Simulation summary

Formula	Symmetry	Case	Functional	Remark	Result
Cd$_{2}$SeTe	P3m1	-	HSE06	-	calculated minimum vertical band gap 0.991 eV
Ga$_{3}$AlP$_{2}$As$_{2}$	Cm	(010) surface plane, thickness t = 8.0 Å	PBE	-	conduction band minimum below the vacuum level 4.05 eV
Hf$_{3}$ZrO$_{8}$	I-42m	neutral Zr-on-Hf antisite defect (site 2 of 2), 48 atoms per supercell, pure elements as reference	MACE-MPA-0+D3(BJ) (machine-learned potential)	-	ΔE$_{f}$ 0.63 eV
lead(II) bromide	Pnma	two-dimensional (2D) nanosheet, 3L	r2SCAN+rVV10	-	conduction band minimum below the vacuum level 4.16 eV
VCrCl$_{6}$	-	two-dimensional (2D) nanosheet	PBEsol	-	formation energy -1.21 eV per atom
Cd$_{4}$ZnTe$_{5}$	Cm	-	PBEsol	-	a-axis length 7.843 Å; b 4.529 Å; c-axis lattice parameter 18.73 Å
MnCo	Pm-3m	(110) surface, 7.9 Å film	optB86b-vdW	doubtful: it includes the strain energy of another functional's geometry	surface energy σ 2.80 J/m^2
Si2SnGe	Pmm2	Sb substituting for Si (next to 4 Sn), 1 in 12	AM05	doubtful: it includes the strain energy of another functional's geometry	energy of substitution 0.44 eV
SrHfBi$_{2}$Sb$_{4}$	P4/mmm	-	LAK	-	density of states within about 0.4 eV of the Fermi energy 0.562 states/eV per atom
SbGaSe$_{2}$Te	R3m	two-dimensional (2D) nanosheet, layer number N = 1	PBE+D4	doubtful	ionisation energy 4.32 eV
Zn$_{2}$Cl$_{3}$Br	P3m1	-	PBE+D3	-	calculated energy band gap 3.22 eV
La2Ni2In	P4/mbm	neutral In vacancy, 30-atom cell, from the pure elements	r2SCAN	-	ΔE$_{f}$ 1.65 eV
V$_{2}$AlO$_{4}$	I4$_{1}$/amd	Nb on the vanadium site, on 1 of 8 sublattice sites	PBE	-	density of states within about 0.4 eV of the Fermi energy 0.362 states/eV per atom; electron spin polarization in an energy window around E$_{F}$ -4.32 %; net spin magnetisation per cell 1.059 μB; largest on-site spin moment 1.740 μB
ZnTeO$_{4}$	Pnma	(100) surface plane, thickness t = 9.7 Å	PBE	-	electron work function 5.91 eV
BiSb3Se2Te4	Pm	-	SevenNet-l3i5+D3(BJ) (machine-learned potential)	-	formation energy -0.21 eV per atom
AuBi$_{2}$	-	film with its surfaces parallel to the (111) planes, about 8 Å thick, with tin in place of the outermost bismuth	PBEsol	-	calculated energy band gap 0.00 eV